DFT results

Q: What does PBE0-D3(BJ)//ωB97X-D3(BJ) give for dissociative electron attachment to gas-phase IrOI2 yielding O⁻ and IrI2 (remark: not checked against measurements)?
A: The thermochemical threshold at 0 K is 2.97 eV.

Task: estimate the PBE0-D3(BJ)//ωB97X-D3(BJ) result for the gas-phase dissociative ionization e⁻ + GaBr3(SMe2) → GaBr3 + Me2S⁺ + 2 e⁻ (remark: not checked against measurements).
Answer: thermochemical threshold at 0 K 9.60 eV